Calculated properties

CH$_3$C(O)OOH + GeH(GeH$_3$)(SiH$_3$)$_2$ → CH$_3$COOH + Ge(OH)(GeH$_3$)(SiH$_3$)$_2$ (in water), 1 mol dm⁻³ in pure water, undissociated forms, no explicit solvent / ωB97M-V/SMD//B3LYP-D4 (remark: checked against only a few measurements) / ΔG at 25 °C: -347.2 kJ/mol / electronic reaction energy ΔE: -353.8 kJ/mol
H$_2$O$_2$ + SiF$_2$(OH)(NHSiH$_3$) → SiH$_3$(NH$_2$) + SiF$_2$(OH)(OOH) (in water), 1 mol dm⁻³ in pure water, undissociated forms, no explicit solvent / r2SCAN-D4/SMD//B3LYP-D4 (remark: checked against only a few measurements) / ΔG at 25 °C: -3.3 kJ/mol
reaction between H$_3$PO$_4$ and Ti(OH)(OSiH$_3$)$_3$ in aqueous solution giving Ti(OH)(OSiH$_3$)$_2$(OP(O)(OH)$_2$) and SiH$_3$(OH), 1 mol dm⁻³ in pure water, undissociated forms, no explicit solvent / PBE0-D3(BJ)/SMD//B3LYP-D4 (remark: checked against only a few measurements) / ΔG at 25 °C: 6.0 kJ/mol
the aqueous reaction NH2OH + Si(OH)3(GeH3) → Si(OH)3(ONH2) + GeH4, undissociated molecules at 1 mol/L in pure water, no explicit solvent / LC-ωPBE-D3(BJ)/SMD//B3LYP-D4 (remark: checked against only a few measurements) / ΔG at 25 °C: -87.4 kJ/mol
reaction between SiF$_3$(Ge(SiH$_3$)$_3$) and H$_2$O$_2$ forming SiF$_3$(OGe(SiH$_3$)$_3$) and H$_2$O in aqueous solution, 1 mol dm⁻³ in pure water, undissociated forms, no explicit solvent / PBE0-D3(BJ)/SMD//B3LYP-D4 (remark: checked against only a few measurements) / ΔG at 25 °C: -423.2 kJ/mol
aqueous-phase process Si(NH$_2$)(NHSiH$_3$)$_3$ + H$_3$PO$_4$ → NH$_3$ + Si(NHSiH$_3$)$_3$(OP(O)(OH)$_2$), 1 mol dm⁻³ in pure water, undissociated forms, no explicit solvent / ωB97M-V/C-PCM//B3LYP-D4 (remark: checked against only a few measurements) / ΔG at 25 °C: -48.3 kJ/mol
HF + Zn(OH)(SH)(H$_2$O)$_2$ → H$_2$S + ZnF(OH)(H$_2$O)$_2$ (in water), 1 mol dm⁻³ in pure water, undissociated forms, no explicit solvent / PBE0-D3(BJ)/SMD//B3LYP-D4 (remark: checked against only a few measurements; the continuum hydrates HF too weakly) / ΔG at 25 °C: 2.8 kJ/mol
S(O)$_2$(OH)(OOH) + SiH(GeH$_3$)$_3$ → H$_2$SO$_4$ + SiH(GeH$_3$)$_2$(OGeH$_3$) (in water), 1 mol dm⁻³ in pure water, undissociated forms, no explicit solvent / DLPNO-CCSD(T)/CBS//B3LYP-D4 plus ωB97M-V/SMD solvation (remark: checked against only a few measurements) / ΔG at 25 °C: -434.3 kJ/mol
H$_2$O + Si(OH)$_2$(CF$_3$)(OSiH$_3$) → SiH$_3$(OH) + Si(OH)$_3$(CF$_3$) (in water), 1 mol dm⁻³ in pure water, undissociated forms, no explicit solvent / ωB97M-V/SMD//B3LYP-D4 (remark: checked against only a few measurements) / ΔG at 25 °C: 2.9 kJ/mol / electronic reaction energy ΔE: 18.4 kJ/mol
HF + SiF$_3$(CH$_2$OH) → CH$_3$OH + SiF$_4$ (in water), 1 mol dm⁻³ in pure water, undissociated forms, no explicit solvent / LC-ωPBE-D3(BJ)/SMD//B3LYP-D4 (remark: checked against only a few measurements; the continuum hydrates HF too weakly) / ΔG at 25 °C: -115.6 kJ/mol
aqueous reaction NH2OH + H16OSi10 (SMILES O[Si]12[SiH2][SiH]3[SiH2][SiH]([SiH2][SiH]([SiH2]3)[SiH2]1)[SiH2]2) → H19NO2Si10 (SMILES NO[Si]1(O)[SiH2][SiH]2[SiH2][SiH]([SiH3])[SiH2][SiH]([SiH2]2)[SiH2]1), 1 mol dm⁻³ in pure water, undissociated forms, no explicit solvent / LC-ωPBE-D3(BJ)/SMD//B3LYP-D4 (remark: checked against only a few measurements) / ΔG at 25 °C: -34.2 kJ/mol
HCl + Ge(OH)(OGeH$_3$)$_3$ → GeH$_3$(OH) + GeCl(OH)(OGeH$_3$)$_2$ (in water), 1 mol dm⁻³ in pure water, undissociated forms, no explicit solvent / LC-ωPBE-D3(BJ)/SMD//B3LYP-D4 (remark: checked against only a few measurements) / ΔG at 25 °C: -27.8 kJ/mol